Simulation summary

PBEsol ΔSCF on r²SCAN+rVV10 geometries run on Si(100)-(2×1), with one F on each dimer atom, surface Si atom (bonded to 3 Si, and to N of the adsorbate; 1.4 Å below the adsorbate-free surface's top heavy atom) beside reacted HfCp(NMe2)3 (split into C9H17FHfN2 (with F from the slab, with no bond to the surface) and C2H6N (on Si)), coverage 0.85 per nm² (remark: its lab check passed, but had no case like this; other products may be lower; less sure, as electrons probably drifted into a level that the hole pulls down) finished: Si 2p3/2 binding energy (referenced to the vacuum level of the adsorbate-free surface, calibrated to one measured line) = 106.05 eV, Si 2p3/2 CLS relative to the substrate component = 0.41 eV